Q: What does MACE-MPA-0 (machine-learned potential) give for a Sc<sub>Ti</sub> center in TiSiC<sub>2</sub> (Pmc2<sub>1</sub>) (1 out of 8)?
A: The energy of substitution is -0.01 eV.

Task: estimate the DFT (PBEsol) result for vanadium replacing Ru in L21 NbRu<sub>2</sub>Al (1 out of 16).
Answer: energy of substitution 1.38 eV

Task: estimate the optB88-vdW result for a Pb<sub>In</sub> center (site 2 of 2) in In<sub>3</sub>Ga<sub>2</sub>AlAs<sub>6</sub> (P2) (1 out of 6) (remark: doubtful: it includes the strain energy of another functional's geometry).
Answer: energy of substitution 1.11 eV

Task: estimate the HSE06 hybrid DFT result for Ni substituting for Ti in alpha-Ti (P63/mmc) (1 in 36).
Answer: energy of substitution 0.35 eV

Q: What does r2SCAN+SOC give for an As<sub>Te</sub> center (next to 2 Pb and 4 Sn) in PbSn<sub>3</sub>Te<sub>4</sub> (Cmmm) (1 out of 16) (remark: doubtful: it includes the strain energy of another functional's geometry)?
A: The energy of substitution is 0.77 eV.

Q: What does MS-PBEl give for an As<sub>N</sub> center (next to 1 Mo and 5 Ta) in Ta<sub>3</sub>MoN<sub>4</sub> (P2/m) (1 out of 16) (remark: doubtful: it includes the strain energy of another functional's geometry)?
A: The energy of substitution is 4.34 eV.

Task: estimate the r2SCAN+SOC result for a Bi<sub>Te</sub> center (site 3 of 4) in Nb<sub>2</sub>MoSe<sub>2</sub>Te<sub>4</sub> (P3m1) (1 out of 16) (remark: doubtful: it includes the strain energy of another functional's geometry).
Answer: energy of substitution 1.02 eV

Q: What does DFT-LDA give for a Na<sub>Pb</sub> center (site 1 of 2) in trilead tetraoxide (Pb<sub>3</sub>O<sub>4</sub>) (Pbam) (1 out of 12) (remark: doubtful: it includes the strain energy of another functional's geometry)?
A: The energy of substitution is 2.36 eV.